Computed values

At the the study of a defect (r²SCAN, along one configuration coordinate) level, Y-site Ca in triclinic Br5 I14 Ir1 Na2 O14 Y14 (P1̄, no. 2) shows a width of the acceptor-related luminescence band at room temperature of 0.30 eV and a HR factor of the defect of 11.7.
According to DFT (r2SCAN), tetragonal Se4 Zr5 (I4/m, no. 87) has a calculated E_gap of 0.00 eV.
At the DFT (r2SCAN) level, tetragonal Al3 Li1 Nd6 O16 Sr2 (P4/mmm, no. 123) shows a volume per atom of 12.3 A^3/atom.
According to hybrid DFT (HSE06), rhombohedral Ge19 Si4 Sn3 (R3, no. 146) has a calculated lowest direct bandgap of 1.07 eV and a bandgap calculated with spin–orbit coupling (SOC) of 0.76 eV.
At the PET-MAD level, a (001) slab of monoclinic Ag6 Au5 B4 Pt19 (Pm, no. 6) shows a machine learning force field (MLFF) energy of nondissociative CO₂ adsorption at MLFF-relaxed geometries of -0.27 eV.
At the DFT (r2SCAN) level, the (100) surface of Zr5Ge2 (C2/c) shows a specific surface energy of 1.77 J/m^2.
At the DFT (r2SCAN) level, hexagonal Lu1 Ni5 (P6/mmm, no. 191) shows an enthalpy of formation of -0.30 eV/atom.
According to DFT (r2SCAN), a (101) slab of monoclinic Co2 Sc1 Si2 Ti1 (P2₁/m, no. 11) (remark: on (101), next to Co, Sc, Si and Ti) has a r2SCAN N₂(g) dissociative chemisorption barrier of 0.16 eV.
According to HSEsol, triclinic In1 Mg6 Se7 Te7 Zn7 (P1, no. 1) has a mass per unit volume of 4.69 g/cm3 and a decomposition energy (negative if stable) of 66 meV per atom.
According to DFT (r2SCAN), monoclinic Bi3 Co1 (P2₁/c, no. 14) has a volume per atom of 27.9 A^3/atom.
At the DFT (r2SCAN) level, a neutral Se vacancy defect in cubic Cu3 Hf1 Se4 (P4̄3m, no. 215) shows a change in total cell magnetization due to one vacancy of 0.00 Bohr magnetons.
According to r²SCAN+rVV10, cubic Ca1 Cl6 Cs2 Zn1 (Fm3̄m, no. 225) has a mass per unit volume of 3.53 g/cm3, a decomposition energy (negative if stable) of 13 meV per atom and a cohesive energy (E_coh) of 3.59 eV/atom.